Computed values

r2SCAN+rVV10 run on a-GaGeAsSe (atomic ratio Ga:Ge:As:Se = 14:20:21:45) (remark: a learned potential made the glass) finished: density ρ = 4.700 g/cm3, Young's modulus (Y) = 29.3 GPa, CN_avg = 3.02, mean bond length ⟨d⟩ = 2.455 Å, formation energy per atom = -0.233 eV per atom
r2SCAN+rVV10 run on a-Ta–Al–Ti–O (18.5 at.% Ta, 9.9 at.% Al, 3.5 at.% Ti and 68.1 at.% O) (remark: a learned potential made the glass) finished: density ρ = 6.094 g/cm3, Young's modulus (Y) = 104 GPa, average cation CN = 5.22, mean bond length ⟨d⟩ = 1.910 Å, formation energy per atom = -3.09 eV per atom
r2SCAN+rVV10 run on a-GeTeSe (atomic ratio Ge:Te:Se = 9:7:84) (remark: a learned potential made the glass) finished: density ρ = 4.328 g/cm3, Young's modulus (Y) = 12.9 GPa, CN_avg = 2.19, mean bond length ⟨d⟩ = 2.397 Å, formation energy per atom = 0.0108 eV per atom
r2SCAN+rVV10 run on amorphous Hf36Sc26Zr23Al15 oxide (remark: a learned potential made the glass) finished: density ρ = 6.427 g/cm3, Young's modulus (Y) = 145 GPa, average cation CN = 6.04, mean bond length ⟨d⟩ = 2.081 Å, formation energy per atom = -3.66 eV per atom
r2SCAN+rVV10 run on a-Hf–La–Zr–O (21.4 at.% Hf, 10.9 at.% La, 2.8 at.% Zr and 64.9 at.% O) (remark: a learned potential made the glass) finished: density ρ = 8.021 g/cm3, Young's modulus (Y) = 119 GPa, average cation CN = 6.52, mean bond length ⟨d⟩ = 2.235 Å, formation energy per atom = -3.75 eV per atom
r2SCAN+rVV10 run on a-Hf–Zr–Mg–Al–O (11.7 at.% Hf, 9 at.% Zr, 8.6 at.% Mg, 8.3 at.% Al and 62.4 at.% O) (remark: a learned potential made the glass) finished: density ρ = 6.048 g/cm3, Young's modulus (Y) = 140 GPa, average cation CN = 5.60, mean bond length ⟨d⟩ = 2.042 Å, formation energy per atom = -3.45 eV per atom
r2SCAN+rVV10 run on a-SbTeSe (atomic ratio Sb:Te:Se = 46:21:33) (remark: a learned potential made the glass) finished: density ρ = 5.579 g/cm3, Young's modulus (Y) = 20.9 GPa, CN_avg = 2.61, mean bond length ⟨d⟩ = 2.765 Å, formation energy per atom = -0.0881 eV per atom
r2SCAN+rVV10 run on a-Si–B–P–O (17.8 at.% Si, 11 at.% B, 5.5 at.% P and 65.8 at.% O) (remark: a learned potential made the glass) finished: density ρ = 2.164 g/cm3, Young's modulus (Y) = 51.0 GPa, average cation CN = 3.73, mean bond length ⟨d⟩ = 1.539 Å, formation energy per atom = -2.72 eV per atom